Relaxed structures from a DFT study of these cases:
- a Ga dangling bond (backed by three N) with added F near the interface of SiO2 on GaN(1-100)
- a Ga dangling bond (backed by three N) near the interface of SiO2 on GaN(1-100)

They can include metastable forms and reference structures, such as a clean host or a free molecule. Learned potentials proposed many of the starting structures, and made any amorphous part.

A periodic cell (FGa80H4N80O70Si35, net moment 1 μB), relaxed in r2SCAN:
270
Lattice="12.7344 0 0 0 10.3688 0 -0.7418 0.9081 25.2844" pbc="T T T"
N 10.894 4.708 0.401
Ga 10.905 2.735 0.579
N 4.574 4.851 0.618
Ga 10.934 7.942 0.643
Ga 1.393 8.051 0.599
N 10.852 9.895 0.635
N 1.467 10.04 0.587
Ga 1.406 2.803 0.669
N 7.71 4.619 0.682
N 1.399 4.756 0.654
Ga 7.743 8.023 0.681
Ga 4.597 2.893 0.788
Ga 4.555 8.071 0.784
N 4.625 10.024 0.811
Ga 7.731 2.707 0.927
N 7.696 9.992 0.886
Ga 12.522 0.242 1.48
Ga 9.335 5.369 1.528
Ga 12.483 5.431 1.452
N 12.515 2.192 1.556
Ga 6.171 5.435 1.643
Ga 2.969 5.487 1.585
N 9.346 7.316 1.618
N 12.549 7.381 1.583
Ga 9.344 0.214 1.709
Ga 2.991 0.293 1.676
N 2.984 2.244 1.67
N 9.402 2.159 1.706
N 2.926 7.429 1.655
N 6.161 7.378 1.667
Ga 6.149 0.276 1.824
N 6.113 2.216 1.822
N 12.508 4.793 3.329
Ga 12.508 2.831 3.394
N 2.968 4.822 3.431
N 9.339 4.781 3.394
Ga 12.53 8.005 3.423
N 12.533 9.967 3.36
Ga 9.366 2.83 3.499
Ga 2.974 2.868 3.489
N 6.149 4.81 3.484
Ga 2.956 8.035 3.475
Ga 6.159 8.01 3.504
Ga 9.348 7.964 3.461
N 9.342 9.921 3.508
N 2.971 9.992 3.483
Ga 6.151 2.862 3.598
N 6.146 9.96 3.597
Ga 10.956 0.219 4.344
Ga 1.355 0.269 4.34
Ga 1.343 5.435 4.331
Ga 10.942 5.4 4.329
Ga 7.768 0.24 4.444
N 1.358 2.221 4.359
N 7.777 2.199 4.44
N 10.959 2.154 4.356
Ga 7.766 5.428 4.386
Ga 4.548 5.455 4.396
N 1.373 7.386 4.391
N 4.543 7.401 4.415
N 7.752 7.373 4.405
N 10.961 7.362 4.406
Ga 4.541 0.258 4.452
N 4.536 2.213 4.453
N 10.883 4.637 6.105
Ga 10.893 2.718 6.194
Ga 1.379 2.797 6.206
N 1.353 4.795 6.195
N 4.553 4.809 6.234
N 7.762 4.799 6.228
Ga 7.722 8.033 6.24
Ga 1.482 8.077 6.185
Ga 10.908 8.082 6.227
N 1.399 10.037 6.19
N 10.918 10.037 6.203
Ga 7.763 2.849 6.269
Ga 4.559 2.859 6.269
Ga 4.562 8.027 6.261
N 4.547 9.978 6.269
N 7.736 9.98 6.263
Ga 2.95 5.44 7.148
Ga 9.393 5.445 7.139
N 9.301 7.425 7.123
Ga 2.967 0.262 7.175
N 2.961 2.212 7.154
N 6.158 2.211 7.165
N 9.328 2.179 7.197
N 12.517 2.197 7.159
Ga 12.456 4.982 7.178
Ga 6.17 5.436 7.151
N 2.974 7.389 7.197
N 6.138 7.385 7.171
N -0.115 7.947 7.182
Ga -0.209 10.587 7.164
Ga 6.146 10.624 7.165
Ga 9.33 10.606 7.17
F 11.345 6.337 7.82
Ga -0.21 2.723 9.048
Ga 2.972 2.847 8.981
Ga 6.173 2.849 8.998
Ga 9.345 2.848 9.027
N 2.97 4.804 8.976
N 6.179 4.801 8.992
N 9.365 4.793 8.993
Ga 6.149 8.022 9.011
Ga 9.376 8.01 8.988
N -0.205 10.05 9.043
N 2.962 9.967 8.994
N 6.148 9.973 8.986
N 9.351 9.967 8.999
N -0.159 4.645 9.08
Ga 2.957 8.024 9.061
Ga -0.183 8.101 9.13
N 1.416 2.155 9.897
N 4.574 2.188 9.871
Ga 1.385 5.44 9.927
Ga 4.573 5.448 9.884
Ga 7.784 5.409 9.935
Ga 10.965 5.425 9.933
N 7.767 7.363 9.87
Ga 4.557 10.596 9.917
Ga 7.74 10.628 9.887
N 7.743 2.216 9.959
N 10.909 2.19 9.973
N 4.552 7.396 9.987
N 10.961 7.404 10.016
Ga 1.408 10.582 9.975
Ga 10.918 10.614 9.951
N 1.397 7.397 10.085
Ga 4.559 2.849 11.672
Ga 1.392 2.88 11.661
N 1.377 4.842 11.745
N 4.569 4.807 11.686
Ga 7.779 8.039 11.657
N 4.534 9.962 11.737
N 7.727 9.986 11.688
Ga 7.718 2.841 11.82
Ga 10.94 2.863 11.8
N 7.794 4.782 11.799
N 10.915 4.808 11.809
Ga 10.951 8.02 11.821
N 1.393 9.925 11.79
N 10.944 9.967 11.768
Ga 4.579 8.028 11.856
Ga 1.415 8.007 12.044
N 2.963 2.23 12.54
N -0.154 2.155 12.624
N 6.254 7.338 12.623
Ga 9.321 10.597 12.629
N 6.094 2.144 12.725
N 9.336 2.161 12.667
Ga 2.997 5.416 12.675
Ga 6.157 5.382 12.658
N 9.314 7.428 12.681
Ga 6.138 10.549 12.677
Ga -0.198 10.553 12.719
Ga 2.97 10.617 12.742
Ga -0.212 5.374 12.766
Ga 9.35 5.446 12.815
N -0.239 7.326 12.937
N 3.105 7.372 13.124
H 9.353 2.447 13.649
Si 2.909 2.867 14.183
O 6.002 4.413 14.19
O 2.907 4.454 14.179
O 6.09 9.54 14.201
O 9.149 9.782 14.222
H 2.902 10.29 14.219
Si 0.045 2.766 14.258
Si 5.769 2.841 14.331
O -0.183 4.347 14.273
Si 6.372 7.968 14.272
Si 9.212 8.185 14.286
O -0.218 9.62 14.297
Si 12.153 8.08 14.54
O 9.466 5.028 14.592
O 1.518 2.306 14.798
O 4.289 2.356 14.841
Si 3.633 7.482 14.905
O 7.824 7.602 14.921
O 5.21 7.077 14.963
O 10.605 7.765 14.967
O 11.657 1.923 15.06
O 6.7 2.148 15.419
O 3.686 8.921 15.697
O 0.167 7.379 15.78
O 2.847 6.454 15.868
Si 9.365 4.712 16.165
O 7.907 4.135 16.528
Si 11.374 2.295 16.604
O 10.389 3.541 16.61
Si 7.283 2.693 16.819
O 8.262 1.47 17.134
O 9.624 5.886 17.244
O 0.045 2.724 17.265
Si 3.9 9.176 17.3
O 10.791 1.035 17.427
Si 0.1 7.6 17.396
Si 2.787 6.427 17.5
O 0.402 9.181 17.578
O 2.801 10.311 17.669
O 1.247 6.602 17.965
O 3.634 7.723 17.985
O 5.295 9.642 18.008
O 6.296 2.929 18.058
Si 9.367 1.073 18.2
O 3.424 5.106 18.176
O 11.481 7.311 18.208
Si 1.438 10.004 18.491
Si 10.121 6.544 18.627
Si 0.43 2.517 18.818
O 9.036 10.018 18.806
O 0.814 0.98 19.084
O 1.636 3.485 19.137
O 8.934 7.506 19.148
O 9.398 2.236 19.331
Si 3.109 4.02 19.347
O 4.144 2.791 19.36
Si 5.731 2.555 19.514
Si 5.632 9.85 19.609
O 1.823 9.013 19.683
O 11.934 2.947 19.752
Si 8.554 8.898 19.847
O 6.044 1.021 19.864
O 10.44 5.596 19.927
O 6.94 8.982 20.055
Si 10.586 2.393 20.424
O 4.311 9.549 20.523
O 6.37 3.441 20.72
O 3.163 4.648 20.825
Si 2.911 8.766 20.829
O 10.895 0.907 20.949
O 3.286 7.215 20.88
O 8.166 5.335 21.148
O 5.485 5.856 21.213
O 9.423 9.093 21.22
Si 9.765 5.079 21.317
O 10.082 3.495 21.486
Si 6.686 4.804 21.526
Si 3.885 5.891 21.518
O 12.062 8.981 21.77
Si 10.717 9.907 21.788
O 2.069 9.134 22.15
O 10.354 5.769 22.697
Si 0.585 9.285 22.785
O 3.484 5.809 23.097
O 0.322 10.875 23.101
O 6.687 4.686 23.151
O 10.538 10.424 23.305
O 2.635 0.902 23.828
O 8.217 11.053 23.809
O 8.271 6.605 23.927
O 5.432 11.084 23.869
Si 9.878 6.471 24.088
O 5.632 6.835 24.118
Si 1.1 1.295 24.245
Si 6.896 5.86 24.235
O 0.544 8.428 24.152
Si 9.751 1.04 24.274
O 10.1 2.605 24.35
O 0.791 2.859 24.35
Si 4.04 6.639 24.355
O 10.438 7.932 24.36
Si 6.865 1.18 24.529
Si 4.036 1.315 24.484
O 4.08 2.911 24.53
O 3.477 8.119 24.501
H 7.064 8.733 24.459
O 6.957 2.753 24.647
H 0.693 6.006 24.973

A periodic cell (FGa80H4N80O70Si35, charge +1), relaxed in r2SCAN:
270
Lattice="12.7344 0 0 0 10.3688 0 -0.7418 0.9081 25.2844" pbc="T T T"
N 10.892 4.71 0.409
Ga 10.901 2.738 0.574
N 4.571 4.847 0.623
Ga 10.932 7.946 0.636
Ga 1.39 8.05 0.598
N 10.849 9.898 0.637
N 1.463 10.039 0.591
Ga 1.404 2.802 0.663
N 7.709 4.62 0.688
N 1.392 4.756 0.661
Ga 7.733 8.024 0.677
Ga 4.594 2.891 0.782
Ga 4.549 8.068 0.794
N 4.621 10.02 0.817
Ga 7.724 2.707 0.92
N 7.692 9.991 0.889
Ga 12.519 0.246 1.469
Ga 9.334 5.371 1.526
Ga 12.476 5.434 1.454
N 12.511 2.197 1.558
Ga 6.168 5.433 1.641
Ga 2.967 5.487 1.581
N 9.341 7.318 1.613
N 12.545 7.383 1.59
Ga 9.338 0.219 1.7
Ga 2.987 0.288 1.675
N 2.983 2.24 1.666
N 9.397 2.164 1.705
N 2.916 7.427 1.671
N 6.158 7.377 1.679
Ga 6.146 0.275 1.824
N 6.11 2.213 1.824
Ga 12.509 2.844 3.386
N 2.967 4.822 3.431
N 9.344 4.794 3.409
N 12.501 4.806 3.351
Ga 9.336 7.971 3.439
Ga 12.526 8.011 3.417
N 12.526 9.971 3.36
Ga 9.355 2.843 3.488
Ga 2.978 2.868 3.475
N 6.149 4.808 3.489
Ga 2.947 8.027 3.488
Ga 6.156 8.01 3.511
N 9.338 9.928 3.507
N 2.967 9.983 3.491
Ga 6.147 2.859 3.595
N 6.145 9.959 3.604
Ga 1.352 0.26 4.33
Ga 10.951 0.252 4.312
N 1.359 2.203 4.338
Ga 1.349 5.43 4.336
Ga 7.765 0.237 4.445
N 7.776 2.199 4.447
N 10.954 2.18 4.351
Ga 4.548 5.45 4.395
Ga 7.762 5.432 4.382
Ga 10.939 5.417 4.355
N 1.35 7.389 4.431
N 4.539 7.395 4.425
N 7.758 7.376 4.418
N 10.951 7.388 4.408
Ga 4.538 0.255 4.452
N 4.533 2.211 4.457
Ga 10.848 2.707 6.182
Ga 1.447 2.751 6.168
N 10.869 4.64 6.156
N 1.41 4.722 6.169
N 4.559 4.809 6.24
N 7.759 4.806 6.232
Ga 1.469 8.119 6.203
Ga 10.822 8.208 6.151
N 1.379 10.06 6.208
N 10.91 10.12 6.198
Ga 4.567 2.857 6.27
Ga 7.747 2.853 6.267
Ga 4.56 8.02 6.265
Ga 7.74 8.012 6.255
N 4.546 9.969 6.273
N 7.744 9.963 6.271
F 12.048 6.546 7.038
Ga 12.521 4.699 7.144
Ga 2.952 5.435 7.143
Ga 9.371 5.423 7.14
N 9.379 7.398 7.144
Ga 9.306 0.263 7.184
Ga 12.521 0.287 7.165
N 2.982 2.194 7.168
N 6.159 2.204 7.171
N 9.308 2.193 7.212
N 12.519 2.28 7.163
Ga 6.165 5.435 7.159
N 2.949 7.392 7.205
N 6.147 7.383 7.179
Ga 2.977 10.623 7.185
Ga 6.145 10.616 7.167
N -0.181 7.964 7.253
Ga 6.168 2.848 9.004
Ga 2.975 2.854 8.986
Ga 9.332 2.858 9.04
N -0.208 4.711 9.047
N 2.955 4.81 8.976
N 6.175 4.8 8.997
N 9.365 4.808 8.992
Ga 6.148 8.025 9.019
Ga 9.377 8.02 8.992
N 2.962 9.971 9.004
N 6.147 9.975 8.991
N 9.351 9.972 9
N -0.199 10.074 9.03
Ga -0.223 2.747 9.092
Ga 2.965 8.029 9.073
Ga -0.158 8.146 9.218
N 1.407 2.179 9.9
N 4.57 2.192 9.878
Ga 4.566 5.448 9.889
Ga 7.773 5.415 9.945
Ga 1.373 5.457 9.923
N 7.775 7.367 9.866
Ga 4.559 10.6 9.928
Ga 7.734 10.632 9.895
N 7.741 2.22 9.966
N 10.9 2.201 9.983
Ga 10.941 5.413 9.959
N 4.555 7.397 9.99
N 10.973 7.378 9.957
Ga 1.418 10.603 9.984
Ga 10.913 10.626 9.951
N 1.408 7.41 10.104
Ga 1.39 2.885 11.678
Ga 4.557 2.851 11.683
N 1.366 4.845 11.733
N 4.563 4.808 11.688
Ga 7.776 8.04 11.659
N 4.533 9.964 11.743
N 7.725 9.985 11.688
Ga 7.712 2.84 11.834
Ga 10.934 2.862 11.825
N 7.791 4.781 11.8
N 10.91 4.808 11.812
Ga 10.955 8.001 11.808
N 1.391 9.932 11.789
N 10.947 9.951 11.75
Ga 4.578 8.03 11.865
Ga 1.429 8.016 12.075
N 2.96 2.231 12.545
N -0.16 2.152 12.627
N 6.253 7.338 12.619
Ga 9.322 10.589 12.626
N 6.09 2.143 12.732
N 9.332 2.154 12.674
Ga 2.992 5.419 12.674
Ga 6.151 5.383 12.664
N 9.319 7.423 12.665
Ga -0.202 10.551 12.721
Ga 6.137 10.551 12.688
Ga -0.211 5.374 12.775
Ga 9.34 5.443 12.828
Ga 2.97 10.621 12.752
N -0.24 7.325 12.929
N 3.103 7.373 13.127
H 9.347 2.426 13.66
Si 2.901 2.869 14.191
O 5.997 4.413 14.191
O 2.884 4.456 14.173
O 6.095 9.536 14.204
O 9.158 9.774 14.215
H 2.896 10.279 14.225
Si 0.038 2.759 14.269
Si 5.765 2.842 14.344
O -0.19 4.341 14.27
Si 6.373 7.964 14.273
Si 9.216 8.178 14.281
O -0.221 9.614 14.29
Si 12.153 8.075 14.544
O 9.465 5.021 14.593
O 1.512 2.3 14.799
O 4.282 2.362 14.844
Si 3.636 7.48 14.92
O 7.829 7.591 14.906
O 5.212 7.068 14.954
O 10.606 7.75 14.958
O 11.648 1.914 15.06
O 6.693 2.143 15.426
O 3.696 8.919 15.701
O 0.17 7.374 15.776
O 2.852 6.447 15.873
Si 9.361 4.704 16.172
O 7.9 4.13 16.523
Si 11.367 2.283 16.61
O 10.382 3.53 16.605
Si 7.281 2.687 16.829
O 8.262 1.463 17.133
O 9.623 5.88 17.244
O 0.039 2.715 17.262
Si 3.902 9.175 17.31
O 10.785 1.022 17.428
Si 0.102 7.594 17.399
Si 2.789 6.42 17.509
O 0.405 9.175 17.573
O 2.799 10.307 17.67
O 1.247 6.594 17.963
O 3.634 7.719 17.987
O 5.295 9.64 18.015
O 6.298 2.924 18.069
Si 9.362 1.064 18.205
O 3.428 5.101 18.182
O 11.479 7.305 18.203
Si 1.436 9.999 18.492
Si 10.12 6.54 18.629
Si 0.428 2.513 18.817
O 9.028 10.012 18.812
O 0.809 0.974 19.083
O 1.636 3.48 19.13
O 8.932 7.5 19.148
O 9.397 2.231 19.33
O 4.143 2.783 19.366
Si 3.108 4.011 19.351
Si 5.73 2.548 19.524
Si 5.631 9.844 19.619
O 1.819 9.009 19.684
O 11.932 2.943 19.75
O 6.045 1.014 19.875
O 10.439 5.592 19.929
Si 8.549 8.89 19.852
O 6.936 8.972 20.064
Si 10.585 2.389 20.424
O 4.307 9.543 20.528
O 6.367 3.435 20.731
O 3.16 4.639 20.83
Si 2.907 8.76 20.831
O 3.279 7.207 20.88
O 10.892 0.903 20.952
O 8.164 5.333 21.153
O 5.482 5.853 21.221
O 9.421 9.085 21.224
Si 9.763 5.073 21.317
O 10.081 3.49 21.488
Si 6.683 4.802 21.529
Si 3.88 5.884 21.518
O 12.058 8.972 21.774
Si 10.714 9.901 21.788
O 2.066 9.126 22.154
O 10.348 5.762 22.702
Si 0.583 9.276 22.785
O 3.482 5.807 23.1
O 0.316 10.866 23.105
O 6.689 4.691 23.158
O 10.535 10.419 23.307
O 2.631 0.894 23.834
O 8.214 11.048 23.813
O 8.27 6.619 23.942
O 5.427 11.074 23.874
Si 9.877 6.472 24.087
O 5.628 6.841 24.133
Si 1.096 1.291 24.242
Si 6.894 5.867 24.237
O 0.542 8.421 24.157
Si 9.748 1.04 24.268
O 10.097 2.604 24.352
O 0.785 2.854 24.351
Si 4.035 6.638 24.355
O 10.447 7.928 24.365
Si 6.86 1.176 24.525
Si 4.032 1.308 24.484
O 4.08 2.904 24.53
O 3.465 8.115 24.517
H 7.051 8.736 24.456
O 6.951 2.749 24.645
H 0.682 6.008 24.98

A periodic cell (FGa80H4N80O70Si35, charge +1), relaxed in r2SCAN:
270
Lattice="12.7344 0 0 0 10.3688 0 -0.7418 0.9081 25.2844" pbc="T T T"
N 10.897 4.708 0.405
Ga 10.913 2.736 0.581
N 4.582 4.851 0.618
Ga 10.946 7.943 0.632
Ga 1.398 8.047 0.596
N 10.859 9.895 0.637
N 1.472 10.037 0.593
Ga 1.41 2.8 0.671
N 7.718 4.618 0.69
N 1.403 4.753 0.656
Ga 7.742 8.029 0.697
Ga 4.597 2.894 0.79
Ga 4.548 8.073 0.797
N 4.628 10.024 0.822
Ga 7.739 2.709 0.935
N 7.705 9.989 0.895
Ga 12.53 0.241 1.483
Ga 9.346 5.364 1.53
Ga 12.487 5.428 1.454
N 12.518 2.192 1.563
Ga 6.176 5.431 1.642
Ga 2.975 5.487 1.581
N 9.347 7.315 1.602
N 12.554 7.38 1.579
Ga 9.359 0.222 1.708
Ga 2.99 0.289 1.683
N 2.989 2.24 1.675
N 9.412 2.163 1.719
N 2.925 7.429 1.669
N 6.17 7.378 1.667
Ga 6.153 0.28 1.825
N 6.119 2.216 1.827
N 12.504 4.791 3.331
Ga 12.516 2.829 3.402
N 2.982 4.818 3.419
N 9.351 4.784 3.409
Ga 9.347 7.981 3.439
Ga 12.534 8.007 3.413
N 12.531 9.973 3.367
Ga 9.375 2.833 3.512
Ga 2.967 2.863 3.494
N 6.159 4.813 3.488
Ga 2.943 8.028 3.498
Ga 6.166 8.012 3.504
N 9.354 9.937 3.514
N 2.974 9.987 3.495
Ga 6.153 2.867 3.601
N 6.157 9.96 3.601
Ga 1.355 5.42 4.326
Ga 10.952 5.422 4.342
Ga 1.356 0.247 4.363
Ga 7.777 0.24 4.444
Ga 10.968 0.24 4.363
Ga 4.547 0.269 4.443
N 1.361 2.197 4.366
N 7.78 2.197 4.443
N 10.968 2.192 4.403
Ga 7.775 5.431 4.383
Ga 4.55 5.451 4.399
N 1.358 7.379 4.407
N 4.559 7.398 4.398
N 7.769 7.377 4.405
N 10.945 7.375 4.357
N 4.541 2.218 4.452
N 1.365 4.756 6.142
Ga 1.359 2.825 6.209
Ga 10.945 2.836 6.235
N 4.563 4.802 6.237
N 7.764 4.794 6.226
N 10.937 4.788 6.195
Ga 7.758 8.018 6.248
Ga 10.902 8.043 6.188
Ga 4.593 8.057 6.231
N 1.37 9.975 6.209
N 10.933 9.992 6.205
Ga 7.768 2.845 6.267
Ga 4.546 2.853 6.275
Ga 1.367 8.012 6.254
N 4.568 10.002 6.261
N 7.761 9.97 6.269
N 2.951 2.181 7.146
Ga 6.164 5.432 7.149
N 9.35 7.375 7.147
N 3.05 7.457 7.141
N 12.433 7.453 7.137
Ga 6.16 0.257 7.16
N 6.166 2.208 7.165
N 9.356 2.201 7.183
N 12.518 2.173 7.156
Ga -0.207 5.441 7.173
Ga 9.362 5.423 7.154
Ga 2.939 5.453 7.16
N 6.167 7.383 7.159
Ga -0.211 10.589 7.156
Ga 2.952 10.597 7.157
Ga 9.36 10.619 7.158
F 1.362 6.248 8.153
Ga -0.251 2.8 8.993
Ga 2.966 2.805 8.978
Ga 6.165 2.842 8.997
Ga 9.338 2.831 9.026
N 3.025 4.721 9.016
N 12.438 4.713 9.037
N 6.181 4.792 8.993
N 9.337 4.78 8.998
Ga 6.142 8.009 9.002
Ga 9.373 8.006 8.983
N -0.207 9.953 9
N 2.954 9.964 9.001
N 6.146 9.96 8.98
N 9.349 9.961 8.985
Ga -0.175 7.995 9.053
Ga 2.944 8.007 9.057
N 1.364 2.153 9.87
N 4.58 2.16 9.879
Ga 1.362 5.44 9.922
Ga 4.574 5.426 9.895
Ga 7.766 5.405 9.948
N 7.764 7.356 9.865
Ga 4.556 10.581 9.907
Ga 7.739 10.618 9.879
Ga 10.936 10.587 9.924
N 7.738 2.204 9.957
N 10.909 2.166 9.96
Ga 10.909 5.39 9.977
N 4.555 7.381 9.983
N 10.95 7.35 9.957
Ga 1.373 10.565 9.953
N 1.409 7.439 10.203
Ga 1.359 2.86 11.644
Ga 4.552 2.846 11.672
N 1.35 4.815 11.744
N 4.563 4.801 11.704
Ga 7.769 8.024 11.655
N 4.526 9.947 11.737
N 10.942 9.936 11.738
N 7.716 9.97 11.675
Ga 7.708 2.829 11.823
Ga 10.926 2.841 11.792
N 7.779 4.771 11.807
N 10.891 4.786 11.83
Ga 10.958 7.986 11.787
N 1.379 9.951 11.807
Ga 4.564 8.007 11.856
Ga 1.407 8.022 12.073
N 2.946 2.225 12.525
N -0.178 2.144 12.624
N 6.243 7.329 12.624
Ga 9.318 10.574 12.604
N 6.083 2.134 12.728
N 9.325 2.137 12.656
Ga 2.974 5.412 12.67
Ga 6.146 5.374 12.679
N 9.314 7.414 12.665
Ga -0.227 10.549 12.722
Ga 6.139 10.543 12.675
Ga 2.966 10.631 12.701
Ga -0.225 5.364 12.778
Ga 9.333 5.434 12.835
N -0.256 7.316 12.941
N 3.096 7.367 13.131
H 9.35 2.41 13.642
Si 2.885 2.861 14.177
O 2.878 4.447 14.173
O 5.985 4.398 14.203
O 6.082 9.537 14.195
O 9.144 9.772 14.2
H 2.931 10.261 14.199
Si 0.025 2.752 14.261
Si 5.752 2.825 14.342
O -0.191 4.335 14.279
Si 6.364 7.964 14.274
Si 9.207 8.177 14.275
O -0.231 9.611 14.291
Si 12.137 8.07 14.544
O 9.467 5.026 14.603
O 1.501 2.279 14.781
O 4.263 2.339 14.825
Si 3.623 7.476 14.906
O 7.819 7.595 14.906
O 5.203 7.081 14.972
O 10.59 7.756 14.969
O 11.637 1.914 15.063
O 6.667 2.126 15.435
O 3.663 8.934 15.674
O 0.158 7.379 15.781
O 2.838 6.449 15.866
Si 9.358 4.703 16.177
O 7.899 4.115 16.508
Si 11.369 2.289 16.613
O 10.389 3.54 16.62
Si 7.274 2.679 16.825
O 8.257 1.458 17.132
O 0.049 2.714 17.256
O 9.6 5.878 17.255
Si 3.886 9.189 17.291
O 10.786 1.03 17.434
Si 0.088 7.6 17.402
Si 2.779 6.428 17.502
O 0.383 9.183 17.581
O 2.78 10.315 17.651
O 1.241 6.608 17.965
O 3.631 7.73 17.963
O 5.28 9.656 17.998
O 6.3 2.933 18.069
Si 9.359 1.062 18.203
O 3.417 5.111 18.18
O 11.468 7.301 18.205
Si 1.424 10.007 18.488
Si 10.11 6.536 18.635
Si 0.426 2.521 18.817
O 9.036 10.003 18.801
O 0.812 0.984 19.089
O 1.624 3.496 19.143
O 8.926 7.495 19.163
O 9.383 2.222 19.337
O 4.133 2.786 19.347
Si 3.103 4.019 19.348
Si 5.72 2.555 19.518
Si 5.624 9.851 19.602
O 11.919 2.947 19.735
O 1.82 9.013 19.674
Si 8.547 8.893 19.849
O 6.036 1.02 19.866
O 10.436 5.585 19.931
O 6.932 8.981 20.046
Si 10.581 2.385 20.42
O 4.305 9.544 20.516
O 6.346 3.441 20.731
O 3.178 4.64 20.83
Si 2.906 8.762 20.821
O 10.901 0.902 20.947
O 3.276 7.209 20.867
O 8.163 5.323 21.158
O 5.491 5.871 21.22
O 9.415 9.096 21.223
Si 9.763 5.066 21.319
O 10.08 3.483 21.49
Si 6.679 4.804 21.53
Si 3.889 5.894 21.512
O 12.059 8.974 21.773
Si 10.715 9.903 21.784
O 2.068 9.129 22.146
O 10.349 5.757 22.701
Si 0.586 9.278 22.782
O 3.497 5.82 23.096
O 0.323 10.867 23.107
O 6.679 4.691 23.16
O 10.54 10.422 23.304
O 2.64 0.895 23.837
O 8.22 11.042 23.817
O 8.272 6.619 23.939
O 5.438 11.079 23.882
Si 9.88 6.468 24.085
O 5.644 6.855 24.138
Si 1.103 1.29 24.246
Si 6.899 5.865 24.239
O 0.55 8.421 24.153
Si 9.757 1.038 24.271
O 10.098 2.604 24.356
O 0.794 2.853 24.356
Si 4.048 6.646 24.355
O 10.447 7.928 24.356
Si 6.871 1.181 24.531
Si 4.039 1.312 24.49
O 4.091 2.907 24.538
O 3.479 8.124 24.513
H 7.072 8.736 24.461
O 6.973 2.752 24.656
H 0.693 6 24.974
